DFT results

Q: What does mBJ give for zinc-blende magnesium selenide (F-43m)?
A: The effective mass of electrons is 0.27 m0.

Task: estimate the GGA-PBEsol result for Y₃CdGaS₇ (P6₃).
Answer: effective mass of electrons 0.55 m0

Q: What does GGA-PBE give for NaBi₄O₆I (P6/mmm)?
A: The effective mass of electrons is 0.34 m0.

Task: estimate the r2SCAN+D3(BJ)-ATM result for MgZn4O5 (Imm2).
Answer: effective mass of electrons 0.24 m0

Task: estimate the PBE+D3 result for Ga₂TeSe (P3m1).
Answer: effective mass of electrons 0.12 m0

Task: estimate the PBE+D3(BJ) result for an atomically thin sheet of BiSbTe₃ (R3m) (2-layer-thick film).
Answer: effective mass of electrons 0.09 m0

Q: What does PBE+D3(BJ) give for a sheet of orthorhombic SiP2 (Pbam) (2 layers)?
A: The effective mass of electrons is 0.24 m0.

Q: What does GGA-PBE give for InGaO₃ (R3c)?
A: The effective mass of electrons is 0.16 m0.

Task: estimate the GGA-PBE result for Mg₈S₆TeSe (Pm).
Answer: effective mass of electrons 0.24 m0

Q: What does GGA-PBE give for PbFCl-type BaFCl?
A: The effective mass of electrons is 0.58 m0.

Q: What does PBE+D3 give for SnSSe (Pm)?
A: The effective mass of electrons is 0.53 m0.

Task: estimate the GGA-PBE result for Ga₂Se₂S (P1).
Answer: effective mass of electrons 0.17 m0

Q: What does GGA-PBE give for GeBi₂Te₄ (R3m) (remark: doubtful)?
A: The effective mass of electrons is 0.12 m0.

Task: estimate the r²SCAN result for Al2InGa2P3As2 (Cm).
Answer: effective mass of electrons 0.12 m0

Task: estimate the r²SCAN result for GaAl3InSb5 (Cm) (remark: doubtful).
Answer: effective mass of electrons 0.17 m0

Task: estimate the r2SCAN+D3(BJ) result for InGaSSe (R3m).
Answer: effective mass of electrons 0.16 m0

Q: What does PBE+D3(BJ) give for an atomically thin sheet of WMoS₄ (Pmmn) (2-layer-thick film) (remark: doubtful)?
A: The effective mass of electrons is 0.81 m0.

Q: What does GGA-PBE give for Li₄I₃Cl (Pm-3m) (remark: doubtful)?
A: The effective mass of electrons is 0.40 m0.

Q: What does GGA-PBE give for MgZnGe2O6 (R3)?
A: The effective mass of electrons is 0.27 m0.

Task: estimate the LDA result for LaYTa₂O₈ (P2).
Answer: effective mass of electrons 1.68 m0

Task: estimate the r²SCAN result for Sn₄SeS₃ (Pm).
Answer: effective mass of electrons 0.23 m0

Task: estimate the PW91 result for HfGeO₄ (hafnium germanate) (Cmmm).
Answer: effective mass of electrons 0.31 m0

Q: What does LDA give for a sheet of AgSbBr4 (P2/m) (1 layer)?
A: The effective mass of electrons is 0.41 m0.

Q: What does WC give for ScYSi₂O₇ (C2)?
A: The effective mass of electrons is 1.83 m0.

Task: estimate the GGA-PBE result for TiWO₅ (Pmn2₁).
Answer: effective mass of electrons 0.84 m0

Task: estimate the r²SCAN result for NaLi₃TiSe₄ (P-43m) (remark: doubtful).
Answer: effective mass of electrons 2.27 m0

Task: estimate the rev-vdW-DF2 result for GeSn₂S₃Se₃ (Cm).
Answer: effective mass of electrons 0.32 m0

Task: estimate the GGA-PBE result for Mg₂TiSnO₆ (R3).
Answer: effective mass of electrons 0.84 m0

Task: estimate the PBE+D3(BJ) result for Sb₄S₃Te₃ (Cm) (remark: doubtful: the gap is so narrow that the bands may be inverted).
Answer: effective mass of electrons 0.19 m0

Task: estimate the WC result for SiGeN₂O (Cc).
Answer: effective mass of electrons 0.43 m0

Q: What does PBE+D3(BJ) give for an atomically thin sheet of BiSb₃S₃Te₃ (Cm) (2-layer-thick film) (remark: doubtful: the gap is so narrow that the bands may be inverted)?
A: The effective mass of electrons is 0.13 m0.

Q: What does GGA-PBE give for BaCaPb₂Ti₄O₁₂ (Amm2) (remark: doubtful)?
A: The effective mass of electrons is 0.93 m0.